First-principles data

Formula; Case; Method; Remark; Result
Kr–Tl pair (neutral atoms, isolated); Φ = V/VC, with VC the bare-nucleus Coulomb repulsion, lowest electronic state found; scalar-relativistic r2SCAN; not checked against measurements; "screening function Φ(R = 0.35 Å) 0.0830; screening function Φ(R = 0.4 Å) 0.0655; screening function Φ(R = 0.45 Å) 0.0520; screening function Φ(R = 0.5 Å) 0.0411; screening function Φ(R = 0.6 Å) 0.0267; screening function Φ(R = 0.7 Å) 0.0183"
an isolated pair of neutral Ar and Fe atoms; lowest electronic state found, the interaction energy over the bare nuclei's repulsion; scalar-relativistic r2SCAN; not checked against measurements; "screening function Φ(R = 1.8 Å) 0.000702; screening function Φ(R = 2 Å) 0.000345; screening function Φ(R = 2.2 Å) 0.000179; screening function Φ(R = 2.4 Å) 0.000100; screening function Φ(R = 2.6 Å) 5.97e-05; screening function Φ(R = 2.8 Å) 3.63e-05"
H–Sr pair (neutral atoms, isolated); Φ = V/VC, with VC the bare-nucleus Coulomb repulsion, lowest electronic state found; scalar-relativistic r2SCAN; not checked against measurements; "screening function Φ(R = 0.05 Å) 0.669; screening function Φ(R = 0.07 Å) 0.587; screening function Φ(R = 0.1 Å) 0.493; screening function Φ(R = 0.125 Å) 0.429; screening function Φ(R = 0.15 Å) 0.375; screening function Φ(R = 0.2 Å) 0.289"
Zr–Lu pair (neutral atoms, isolated); Φ = V/VC, with VC the bare-nucleus Coulomb repulsion, lowest electronic state found; scalar-relativistic r2SCAN; "not checked against measurements; r2SCAN's free Zr atom has a configuration that isn't the lowest in CCSD(T)"; "screening function Φ(R = 1.1 Å) 0.00359; screening function Φ(R = 1.2 Å) 0.00247; screening function Φ(R = 1.3 Å) 0.00171; screening function Φ(R = 1.4 Å) 0.00117; screening function Φ(R = 1.5 Å) 0.000791; screening function Φ(R = 1.6 Å) 0.000520"